NiAs-type MnSb (P63/mmc): theory against experiment

### Density
| source | value | notes |
|---|---|---|
| r²SCAN+rVV10 | 6.93 g/cm³ | calculated |
| r2SCAN | 6.79 g/cm³ | calculated |
| PBE | 7.223 g/cm³ | calculated |
| lab | 6.9 g/cm³ | - |
| lab | 6.71 g/cm³ | hexagonal |
| lab | 6.86 g/cm³ | NiAs type |

### Lattice constant c
| source | value | notes |
|---|---|---|
| r2SCAN | 5.806 Å | calculated |
| PBE | 5.596 Å | calculated |
| lab | 5.796 Å | NiAs type |
| lab | 5.784 Å | NiAs type |
| lab | 5.78 Å | NiAs type, composition may deviate from nominal |

### Net moment
| source | value | notes |
|---|---|---|
| AM05 | 1.429 μB/atom | calculated |
| PW91 | 1.587 μB/atom | calculated |
| PBEsol | 1.566 μB/atom | calculated |
| RPBE | 1.59 μB/atom | calculated |
| PBE | 1.59 μB/atom | calculated |
| r²SCAN+rVV10 | 1.751 μB/atom | calculated |
| rSCAN | 1.861 μB/atom | calculated |
| optB88-vdW | 1.554 μB/atom | calculated |
| r2SCAN | 1.86 μB/atom | calculated |
| LAK | 1.777 μB/atom | calculated |
| lab | 1.75 μB | saturation moment per atom |
| lab | 1.76 μB | saturation moment per atom, 0 K |
| lab | 1.8 μB | saturation moment per atom, NiAs type |